Mg6GaGe2 (Immm, #71)
functional: r2SCAN
interband ε2 (3 eV): 43
interband ε2 (5 eV): 5.5

Mn3C2 (R-3c, #167)
functional: r2SCAN
interband ε2 (0.5 eV): 33
interband ε2 (0.75 eV): 29
interband ε2 (1 eV): 28
interband ε2 (1.25 eV): 31
interband ε2 (1.5 eV): 27
interband ε2 (2 eV): 24

Y2Pd4ZnAl3 (P-4m2, #115)
functional: r2SCAN
interband ε2 (3 eV): 4.1
interband ε2 (5 eV): 6.7

CaNbGe3 (P63/mmc)
functional: r2SCAN
interband ε2 (0.5 eV): 24
interband ε2 (0.75 eV): 32
interband ε2 (1 eV): 25
interband ε2 (1.25 eV): 19
interband ε2 (1.5 eV): 25
interband ε2 (2 eV): 20

Zr6PdPt (I4/mmm, #139)
functional: r2SCAN
interband ε2 (3 eV): 13
interband ε2 (5 eV): 10

YRh4Sn6 (I-42m, #121)
functional: r2SCAN
interband ε2 (0.5 eV): 35
interband ε2 (0.75 eV): 26
interband ε2 (1 eV): 15
interband ε2 (1.25 eV): 12
interband ε2 (1.5 eV): 13
interband ε2 (2 eV): 19

La2PdPt (P2_1/m, #11)
functional: r2SCAN
interband ε2 (3 eV): 12
interband ε2 (5 eV): 8.5

HfIr2Pt (P4/mmm, #123)
functional: r2SCAN
interband ε2 (0.5 eV): 13
interband ε2 (0.75 eV): 16
interband ε2 (1 eV): 33
interband ε2 (1.25 eV): 30
interband ε2 (1.5 eV): 24
interband ε2 (2 eV): 19

Pd8Si2Te (C2/m, #12)
functional: r2SCAN
interband ε2 (0.5 eV): 73
interband ε2 (0.75 eV): 50
interband ε2 (1 eV): 30
interband ε2 (1.25 eV): 23
interband ε2 (1.5 eV): 22
interband ε2 (2 eV): 17

CrIrAl5 (P4/mmm, #123)
functional: r2SCAN
interband ε2 (0.5 eV): 33
interband ε2 (0.75 eV): 35
interband ε2 (1 eV): 26
interband ε2 (1.25 eV): 23
interband ε2 (1.5 eV): 24
interband ε2 (2 eV): 20

Zr3CSb (Cmcm, #63)
functional: r2SCAN
interband ε2 (3 eV): 11
interband ε2 (5 eV): 10

Mg2NiCu4Zn (P4/mmm, #123)
functional: r2SCAN
interband ε2 (3 eV): 9.1
interband ε2 (5 eV): 5.4